Computed values

HSE06 predicts that La on Hf's site next to interstitial H in monoclinic HfO2 (P21/c) (charge +1, spin 1/2, about C1 symmetry, nucleus: Hf with 7 O at 2.03 to 2.23 Å, 3.1 Å from the atom with the most spin) (remark: the isotropic part lacks core polarization) has a hafnium-177 hyperfine interaction tensor eigenvalue closest to zero of -7.17 MHz, a principal component of A(¹⁷⁷Hf) with the second-largest magnitude of -7.32 MHz and a principal component of A(¹⁷⁷Hf) with the largest absolute value of -8.27 MHz.